{"compound": "TiSn3O8", "space_group": "Immm", "system": "O vacancy, site 8m at 0.24 0 0.19, in the growth that favours it most", "method": "r2SCAN with HSE06 band edges", "remark": "further charges may be stable", "defect formation energy at mid-gap [eV]": 0.37}
{"compound": "orthorhombic Ag2S4SiZn", "space_group": "Pmn2_1", "system": "N_{S} center, site 2a at 0 0.65 0.32", "method": "HSE06", "(0/-) thermodynamic transition level above the valence band edge [eV]": 0.59, "(0/-) thermodynamic transition level below the conduction band edge [eV]": 1.95}
{"compound": "LaSe2", "space_group": "P21/c", "system": "La vacancy, in the growth that favours it most", "method": "r2SCAN+rVV10 with HSE06 band edges", "remark": "further charges may be stable", "defect formation energy at mid-gap [eV]": 0.95}
{"compound": "tetragonal AlCo2GaHf2Ir2 (001) surface", "space_group": "P-4m2", "system": "terminated by half a plane of CoIr, with HfGa beneath", "method": "r2SCAN", "workfunction [eV]": 4.2}
{"compound": "SrNb2O6", "space_group": "P21/c", "system": "W on Nb's site, site 4e at 0.01 0.53 0.14", "method": "HSE06", "remark": "further charges may be stable", "(+/0) thermodynamic transition level above the valence band edge [eV]": 4.03, "(+/0) thermodynamic transition level below the conduction band edge [eV]": 0.50}
{"compound": "orthorhombic strontium hexafluorozirconate", "space_group": "Cmme", "system": "Cr_{Zr} center, in the growth that favours it most", "method": "r2SCAN with HSE06 band edges", "defect formation energy at mid-gap [eV]": 0.80}
{"compound": "β-silicon nitride", "system": "Hf_{Si}-P_{Si}", "method": "HSE06", "remark": "some electrons of Hf_Si–P_Si(-5) may be the host's own; Hf_Si–P_Si(-5) may not be converged", "metastable (4-/5-) thermodynamic transition level above the valence band edge [eV]": 5.22, "metastable (4-/5-) thermodynamic transition level below the conduction band edge [eV]": 0.56}
{"compound": "Sr2SnO4", "space_group": "P42/ncm", "system": "(001) surface, ending in 2 O over 2 Sr, from the bulk band edges", "method": "r2SCAN", "conduction band minimum below the vacuum level [eV]": 1.0}
{"compound": "wurtzite zinc(II) oxide", "space_group": "P6_3mc", "system": "Sb_{Zn} center", "method": "HSE06", "remark": "further charges may be stable", "ZPL energy for hole capture by the +1 charge state [eV]": 1.37, "reorganization energy for hole capture by the q = +1 defect [eV]": 0.84, "⟨ħω⟩ (h⁺ capture, initial q = +1) [meV]": 58, "Huang–Rhys factor S (lower bound, hole capture, q = +1)": 14.7, "classical activation energy for non-radiative capture of a hole by the defect with charge +1 [eV]": 0.08}
{"compound": "CaC2-type lanthanum dicarbide (110) surface", "system": "LaC2-terminated, with LaC2 beneath", "method": "r2SCAN", "out-of-plane displacement of outer lanthanum atoms (positive away from the slab centre) [Å]": -0.14, "out-of-plane displacement of outer carbon atoms (positive away from the slab centre) [Å]": 0.03}
{"compound": "orthorhombic ordered Ba0.75Sr0.25O", "space_group": "Cmmm", "system": "V_{Sr} center", "method": "r2SCAN with HSE06 band edges", "remark": "further charges may be stable", "number of unpaired electrons per defect of charge -1": 1, "number of unpaired electrons per defect of charge -2": 0.00}
{"compound": "C14 Laves phase ErOs2 (10-10) surface", "system": "Er2Os-terminated, with 2 Os beneath", "method": "r2SCAN", "out-of-plane displacement of outer erbium atoms (positive away from the slab centre) [Å]": 0.09, "out-of-plane displacement of outer osmium atoms (positive away from the slab centre) [Å]": -0.11}
{"compound": "β-molybdenum disilicide (10-11) surface", "space_group": "P6_222", "system": "terminated by half a plane of Si, with Si beneath, from the bulk band edges", "method": "r2SCAN", "conduction band minimum below the vacuum level [eV]": 4.2}
{"compound": "thiospinel CoRh2S4 (100) surface", "space_group": "Fd-3m", "system": "terminated by 2 S, with 2 Rh beneath, from the bulk band edges", "method": "HSE06", "conduction band minimum below the vacuum level [eV]": 5.5}
{"compound": "Zn0.5Mg1.5PN3", "space_group": "Cmc2_1", "system": "random-alloy phase", "method": "r2SCAN", "mixing energy [meV/atom]": 0.6, "symmetric Margules parameter W [eV per shared site]": 0.010, "density [g/cm3]": 3.68, "relative volume of mixing ΔV_mix/V_Vegard [%]": 0.0}
{"compound": "orthorhombic perovskite scandium chromite (001) surface", "system": "O-terminated, with 2 O and Sc beneath", "method": "r2SCAN+U", "out-of-plane displacement of outer oxygen atoms (positive away from the slab centre) [Å]": -1.01}